Calculated properties

| Crystal | Symmetry | System | Functional | Result |
|---|---|---|---|---|
| PtAl2 | Fm-3m | interstitial F, most stable site, F next to 2 Al, host Pt displaced off the lattice sites | r2SCAN meta-GGA | ħω_min of the three F normal modes (frozen host) 20 meV; second-lowest of the three local vibrational mode energies of F (host atoms fixed) 37 meV; highest vibrational mode energy ħω of F (host atoms fixed) 39 meV |
| tetragonal N3 Nb4 | I4/mmm | F interstitial migration, F on the N site with that atom kicked out in the ground state, at the highest saddle point for 3D diffusion, where F has 4 Nb and 3 N neighbors and host N is off-lattice | r2SCAN meta-GGA | lower vibrational energy ħω of F perpendicular to the migration path (host atoms fixed) 49 meV; higher F vibrational frequency ħω normal to the jump path in a rigid host lattice 75 meV |